Calculated properties

reaction Si2Cl6* → 2 SiCl3* on Co/Si-terminated CoSi(100) precovered with 20.5 Co per nm², lateral cell area: 1.17 nm² by harmonic transition-state theory on optB88-vdW//rev-vdW-DF2 (remark: the same calculation in rev-vdW-DF2 missed its lab check on clean surfaces' barriers; it may split as it lands; the path may rise further; only an estimate, as no saddle converged; may be too fast, as any rise to the separated fragments isn't counted; further bonds break past the saddle) → log10 k_fwd (s⁻¹) at 200 °C 12.0, log10 k_fwd (s⁻¹) at 300 °C 12.1, log10 k_fwd (s⁻¹) at 400 °C 12.1
wurtzite GaN, Pb substituting for Ga (Pb_{Ga}), charge 0, spin 1/2, about C3v symmetry, nucleus: Ga with 4 N at 1.92 to 1.96 Å, 3.96 Å from the atom with the most spin, mean of 6 alike by HSE06 (remark: the isotropic part lacks core polarization) → isotropic hf interaction constant a of ⁶⁹Ga -18.3 MHz, axial hyperfine coupling constant b of ⁶⁹Ga (with A∥ = a + 2b) 0.43 MHz
TiSi2 (Cmcm), Ga on Si's site, the lowest of the inequivalent sites by RPBE on r²SCAN geometries (remark: not checked against measurements) → heat of solution of gallium (references: bulk Ga and bulk Si) 0.07 eV
anatase-type TiO2 with Ti-site co-doping by 1 In and 1 V per 16 formula units, lowest in energy of the arrangements tried, cell shape and volume relaxed, space group P1 by r²SCAN+rVV10 (remark: not checked against measurements) → min(a, b, c) 3.783 Å, middle value of the three lattice constants 3.789 Å, longest lattice parameter 9.628 Å, formula-unit volume 34.51 Å^3, maximum displacement from an ideal lattice site 0.38 Å